| formula | case | theory | remark | Arrhenius activation energy of molecular desorption (250 °C) [eV] | log10 of the rate constant of molecular desorption in s⁻¹ (150 °C) | log10 of the rate constant of molecular desorption in s⁻¹ (250 °C) | log10 of the rate constant of molecular desorption in s⁻¹ (350 °C) | log10 of the rate constant of molecular desorption in s⁻¹ (450 °C) |
|---|---|---|---|---|---|---|---|---|
| methylated amorphous SiO$_2$ with 2.8 Si-CH$_3$/nm² and 1.4 OH/nm² (model of SiOCH) | hexamethyldisilazane adsorbed, 1.45 nm² cell | transition-state theory on HSE06-D3(BJ)//r2SCAN+rVV10 | not checked against measurements; one patch of a glass that a learned potential made; the slab may have a lower form | 1.04 | 6.4 | 8.8 | 10.4 | 11.5 |